hydroxylated monoclinic ZrO2(-111), with 4.5 bridging OH per nm², C atom (bonded to 2 H, C and Zn, and to Zr of the surface) of intact adsorbed ZnEt2, coverage 0.75 per nm² / HSE06 ΔSCF on r2SCAN+rVV10 geometries (remark: not checked against measurements; a bond of the surface opens) / core-level C 1s binding-energy shift relative to C bonded to 2 H, C and Zn in gaseous ZnEt2: -1.18 eV
amorphous HfO2 with 6.7 OH per nm², C atom (bonded to N and 3 C) of intact adsorbed tBuNH2, coverage 0.84 per nm² / HSE06 ΔSCF on r2SCAN+rVV10 geometries (remark: not checked against measurements; one small patch, and a learned potential made the glass) / core-level C 1s binding-energy shift (relative to C bonded to N and 3 C in gaseous tBuNH2): -0.43 eV
Ru(0001) with 1 ML of H in fcc sites, C atom (bonded to 3 H and Al) of intact adsorbed AlMeCl2, adsorbed at a surface density of 0.99 × 10¹⁴ per cm² / PBEsol ΔSCF on r2SCAN+rVV10 geometries (remark: not checked against measurements) / core-level C 1s binding-energy shift (relative to C bonded to 3 H and Al in gaseous AlMeCl2, after adding the adsorbate-free surface's work function): -2.79 eV
hydroxylated α-Al2O3(0001), with 15.3 bridging OH per nm², C atom (in a molecule with no bond to the surface; bonded to 3 C) of intact adsorbed benzaldehyde, coverage 0.73 per nm² / r2SCAN ΔSCF on r2SCAN+rVV10 geometries (remark: not checked against measurements; less sure, as electrons probably drifted into a level that the hole pulls down) / core-level C 1s binding-energy shift (relative to C bonded to 3 C in gaseous benzaldehyde): -1.05 eV / final-state (screening) part of the C 1s shift (relative to C bonded to 3 C in gaseous benzaldehyde): -0.90 eV
4H-SiC, P_Si-Al_Si pair, 4H polytype, charge 0, on the Si site with 4 C at 1.88 to 1.89 Å, atom: C with 1 P at 1.77 Å, 2 Si at 1.88 to 1.89 Å and 1 Al at 2.01 Å, 1.8 Å from the defect / HSE06 ΔSCF on r2SCAN geometries (remark: such values missed their lab check) / ΔEB(C 1s) relative to the same site in the perfect lattice: 0.14 eV / C 1s binding energy minus its site-averaged value in the defect-free lattice: 0.12 eV
clean AlN(10-10), C atom (bonded to H, 2 C and Ru; one of 5 alike) of adsorbed RuCp2 (with a ligand detached from its metal), adsorbed at a surface density of 1.08 × 10¹⁴ per cm² / PBEsol ΔSCF on r2SCAN+rVV10 geometries (remark: not checked against measurements; partly dissociated, with a bond stretched by over 18%) / core-level C 1s binding-energy shift (relative to C bonded to H, 2 C and Ru in gaseous RuCp2): 0.55 eV
α-cristobalite SiO2(101) surface with 4.9 single silanol groups per nm², C atom (in a molecule with no bond to the surface; bonded to 3 C and Hf; one of 2 alike) of intact adsorbed Hf(MeCp)2Me(OMe), adsorbed at a surface density of 0.61 × 10¹⁴ per cm² / HSE06 ΔSCF on r2SCAN+rVV10 geometries (remark: not checked against measurements) / core-level C 1s binding-energy shift (relative to C bonded to 3 C and Hf in gaseous Hf(MeCp)2Me(OMe)): 0.12 eV
clean (100) facet of the cubic polymorph of TaN (distorted structure), C atom (bonded to 2 H, C and Ga, and to Ta of the surface) of intact adsorbed GaEt3, adsorbed at a surface density of 0.65 × 10¹⁴ per cm² / PBEsol ΔSCF on r2SCAN+rVV10 geometries (remark: not checked against measurements; the thin slab distorts; the surface is metastable, as it has a lower form; the slab is probably too thin, so it may be 0.4 eV off) / core-level C 1s binding-energy shift (relative to C bonded to 2 H, C and Ga in gaseous GaEt3, after adding the adsorbate-free surface's work function): -1.54 eV
beta-Ga2O3 (010) (clean surface), C atom (in CH3AlCl; bonded to 3 H and Al) of reacted AlMe2Cl (split into CH3AlCl (on Ga and O) and CH3 (on Ga)), adsorbed at a surface density of 0.73 × 10¹⁴ per cm² / r2SCAN ΔSCF on r2SCAN+rVV10 geometries (remark: not checked against measurements; the surface is metastable, as it has a lower form; other products may be lower) / C 1s photoelectron binding-energy shift ΔEb, taking C bonded to 3 H and Al in gaseous AlCl(CH3)2 as zero: -0.61 eV / ΔEi of the C 1s level w.r.t. C bonded to 3 H and Al in gaseous AlMe2Cl: 0.37 eV / C 1s CLS final-state contribution (ref. C bonded to 3 H and Al, gaseous AlMe2Cl): -0.98 eV
a-InGaZnO4 (6.9 OH/nm²), C atom (in C3H10NOSn; bonded to 3 H and Sn) of the adsorbed product of the step O-SnMe(NMe2)2* + H2O → O-SnMe(NMe2)(OH)* + HNMe2 (earlier: SnMe(NMe2)3 binds at O-H and loses NMe2 as HNMe2), adsorbed at a surface density of 0.86 × 10¹⁴ per cm² / r2SCAN ΔSCF on r2SCAN+rVV10 geometries (remark: not checked against measurements; one small patch, and a learned potential made the glass; the surface is metastable, as it has a lower form; the product may have lower forms) / core-level C 1s binding-energy shift (relative to C bonded to 3 H and Sn in gaseous SnMe(NMe2)3): -0.23 eV / initial-state part of the C 1s shift (relative to C bonded to 3 H and Sn in gaseous SnMe(NMe2)3): 0.59 eV / final-state (screening) part of the C 1s shift (relative to C bonded to 3 H and Sn in gaseous SnMe(NMe2)3): -0.82 eV
bare Ge(100) slab with p(2×2) dimer buckling, C atom (bonded to H, 2 C and Mg; C-C 1.37 to 1.45 Å, C-Mg 2.52 Å; one of 2 alike) of intact adsorbed MgCp2, adsorbed at a surface density of 0.78 × 10¹⁴ per cm² / HSE06 ΔSCF on r2SCAN+rVV10 geometries (remark: not checked against measurements; partly dissociated, with a bond stretched by over 18%; less sure, as electrons probably drifted into a level that the hole pulls down) / C 1s binding energy shift relative to C bonded to H, 2 C and Mg in gas-phase MgCp2: -0.79 eV
beta-Si3N4 (10-10) (clean surface), C atom (bonded to 2 C and N) of intact adsorbed aniline, adsorbed at a surface density of 0.76 × 10¹⁴ per cm² / r2SCAN ΔSCF on r2SCAN+rVV10 geometries (remark: not checked against measurements; at best metastable, as a reacted form is lower; a bond of the surface opens; less sure, as electrons probably drifted into a level that the hole pulls down) / C 1s BE shift from C bonded to N and 2 C in aniline vapor: 1.63 eV / final-state (screening) part of the C 1s shift (relative to C bonded to N and 2 C in gaseous aniline): -1.50 eV
amorphous Ta2O5 with 4.7 OH per nm², C atom (in C8H20N2OTa; bonded to N and 3 C) of the adsorbed product of the step O-Ta(NtBu)(NEt2)2* + H2O → O-Ta(NtBu)(NEt2)(OH)* + HNEt2 (earlier: Ta(NtBu)(NEt2)3 binds at O-H and loses NEt2 as HNEt2), coverage 0.79 per nm² / PBEsol ΔSCF on r2SCAN+rVV10 geometries (remark: not checked against measurements; one small patch, and a learned potential made the glass; the surface is metastable, as it has a lower form; the product may have lower forms) / core-level C 1s binding-energy shift (relative to C bonded to N and 3 C in gaseous Ta(NtBu)(NEt2)3): -0.50 eV
bare Si0.5Ge0.5(100) in the p(2×2) buckled-dimer reconstruction, C atom (bonded to H and 2 O) of intact adsorbed HCOOH, adsorbed at a surface density of 0.82 × 10¹⁴ per cm² / HSE06 ΔSCF on r2SCAN+rVV10 geometries (remark: not checked against measurements; one random arrangement of the alloy; less sure, as electrons probably drifted into a level that the hole pulls down) / C 1s XPS chemical shift with respect to C bound to H and 2 O in gas-phase HCOOH: -2.30 eV
Ir(111)-(2×2)-O (θ = 1/4, fcc sites), C atom (bonded to H, 2 C and Ir; C-C 1.43 to 1.51 Å, C-Ir 2.18 Å; one of 4 alike) of intact adsorbed (1,3-cyclohexadiene)(methylcyclopentadienyl)iridium, adsorbed at a surface density of 0.98 × 10¹⁴ per cm² / r2SCAN ΔSCF on r2SCAN+rVV10 geometries (remark: not checked against measurements; partly dissociated, with a bond stretched by over 18%; a bond of the surface opens) / core-level C 1s binding-energy shift (relative to C bonded to H, 2 C and Ir in gaseous Ir(MeCp)(chd), a mean over 4 such atoms, after adding the adsorbate-free surface's work function): 0.10 eV / initial-state part of the C 1s shift (relative to C bonded to H, 2 C and Ir in gaseous Ir(MeCp)(chd), a mean over 4 such atoms, after adding the adsorbate-free surface's work function): 2.34 eV / final-state (screening) part of the C 1s shift (relative to C bonded to H, 2 C and Ir in gaseous Ir(MeCp)(chd), a mean over 4 such atoms, after adding the adsorbate-free surface's work function): -2.24 eV
bare Pd(111) surface, C atom (bonded to 3 H and C; one of 2 alike) of intact adsorbed acetylacetone (enol), adsorbed at a surface density of 0.95 × 10¹⁴ per cm² / PBEsol ΔSCF on r2SCAN+rVV10 geometries (remark: not checked against measurements) / core-level C 1s binding-energy shift (relative to C bonded to 3 H and C in gaseous Hacac, a mean over 2 such atoms, after adding the adsorbate-free surface's work function): -1.43 eV
bare GaN(10-10), C atom (in C8H13Pt; bonded to 3 H and Pt; one of 2 alike) of reacted Pt(MeCp)Me3 (split into C8H13Pt (on Ga and N) and CH3 (on Ga)), coverage 1.01 per nm² / HSE06 ΔSCF on r2SCAN+rVV10 geometries (remark: not checked against measurements; other products may be lower) / core-level C 1s binding-energy shift (relative to C bonded to 3 H and Pt in gaseous Pt(MeCp)Me3): -0.42 eV
hydroxyl-terminated hexagonal La2O3(0001) with a surface OH density of 10.0 nm⁻², C atom (in C9H24HfN3; bonded to 3 H and C; one of 3 alike) of the adsorbed product of the step O-H* + Hf(NEtMe)4 → O-Hf(NEtMe)3* + HNEtMe, adsorbed at a surface density of 0.83 × 10¹⁴ per cm² / PBEsol ΔSCF on r2SCAN+rVV10 geometries (remark: not checked against measurements; one of several forms of this termination; the surface is metastable, as it has a lower form; the product may have lower forms; a little less sure, as it converged slowly) / ΔBE(C 1s) vs. C bonded to 3 H and 1 C in Hf(NEtMe)4(g): -1.30 eV
bare Cu(100) surface, C atom (in C5H5; bonded to H and 2 C, and to 2 Cu of the surface) of reacted MgCp2 (split into C5H5Mg (on Cu) and C5H5 (on Cu)), adsorbed at a surface density of 0.99 × 10¹⁴ per cm² / r2SCAN ΔSCF on r2SCAN+rVV10 geometries (remark: not checked against measurements; other products may be lower) / core-level C 1s binding-energy shift (relative to C bonded to H, 2 C and Mg in gaseous MgCp2, after adding the adsorbate-free surface's work function): -1.10 eV / initial-state part of the C 1s shift (relative to C bonded to H, 2 C and Mg in gaseous MgCp2, after adding the adsorbate-free surface's work function): 1.54 eV / final-state (screening) part of the C 1s shift (relative to C bonded to H, 2 C and Mg in gaseous MgCp2, after adding the adsorbate-free surface's work function): -2.64 eV
In2O3(111) (bixbyite, hydroxylated, bridging OH: 3.4 nm⁻²), C atom (in C12H33HfN4; bonded to 3 H and N; C-N 1.46 Å; one of 3 alike) of reacted Hf(NEtMe)4 (turned into C12H33HfN4 (with H from the slab, on O)), adsorbed at a surface density of 0.56 × 10¹⁴ per cm² / PBEsol ΔSCF on r2SCAN+rVV10 geometries (remark: not checked against measurements; other products may be lower) / C 1s core-level shift (CLS) vs. C bonded to 3 H and N in gas-phase TEMAH, averaged over 4 such atoms: -0.83 eV
clean NiSi(010) (Pnma setting, b the shortest axis), C atom (bonded to O and Co, and to Si of the surface) of intact adsorbed dicobalt hexacarbonyl tert-butylacetylene, adsorbed at a surface density of 0.44 × 10¹⁴ per cm² / RPBE ΔSCF on r2SCAN+rVV10 geometries (remark: not checked against measurements; the thin slab distorts; the surface is metastable, as it has a lower form; partly dissociated, with a bond stretched by over 18%; a bond of the surface opens) / core-level C 1s binding-energy shift (relative to C bonded to O and Co in gaseous CCTBA, a mean over 6 such atoms, after adding the adsorbate-free surface's work function): -3.18 eV
bare Ta(110), C atom (in C14H17Ru; bonded to H and 2 C, and to 2 Ta of the surface) of reacted Ru(EtCp)2 (split into C14H17Ru (on Ta) and H (on Ta)), coverage 0.81 per nm² / PBEsol ΔSCF on r2SCAN+rVV10 geometries (remark: not checked against measurements; other products may be lower) / core-level C 1s binding-energy shift (relative to C bonded to H, 2 C and Ru in gaseous Ru(EtCp)2, the lower in binding energy of 2 such, after adding the adsorbate-free surface's work function): -0.53 eV
bare wurtzite ZnO(10-10), C atom (bonded to 2 H, C and S) of intact adsorbed EtSH, coverage 0.75 per nm² / r2SCAN ΔSCF on r2SCAN+rVV10 geometries (remark: not checked against measurements; at best metastable, as a reacted form is lower) / CLS of C 1s relative to C bonded to 2 H, C and S in ethanethiol vapour: -0.29 eV / initial-state part of the C 1s shift (relative to C bonded to 2 H, C and S in gaseous EtSH): 1.06 eV / final-state (screening) part of the C 1s shift (relative to C bonded to 2 H, C and S in gaseous EtSH): -1.35 eV
bare Mo(110) surface, C atom (bonded to 3 H and N; one of 4 alike) of intact adsorbed Zr(NEtMe)4, adsorbed at a surface density of 0.65 × 10¹⁴ per cm² / PBEsol ΔSCF on r2SCAN+rVV10 geometries (remark: not checked against measurements) / core-level C 1s binding-energy shift (relative to C bonded to 3 H and N in gaseous Zr(NEtMe)4, a mean over 4 such atoms, after adding the adsorbate-free surface's work function): -0.53 eV